First-principles data

C vacancy with 2 N in place of 2 Si beside it near the interface of SiO2 on the polar faces of 4H-SiC, 3.8 Å into the 4H-SiC from interface 1, the Si face, (0001), of 4H-SiC against SiO2 / HSE (remark: one site in one model) / spin-only total magnetic moment of the supercell, charge state +3 1 μ_B / largest atomic Hirshfeld spin population, on C, charge state +3 0.50 μ_B